First-principles data

[HSE06 on r2SCAN geometries] low-density amorphous InGaZnO4 (5.53 g/cm³), O atom (bonded to 3 In and 1 Zn; 3.81 Å from the defect) at interstitial H (charge +1; as a hydroxyl; nearest metals Zn at 2.4 Å, In at 2.6 Å, In at 2.7 Å, Ga at 2.9 Å and In at 3.4 Å) (remark: such values missed their lab check; a learned potential made the glass; includes a lasting rearrangement of the glass): ¹⁷O NMR quadrupolar coupling parameter C_Q = -3.32 MHz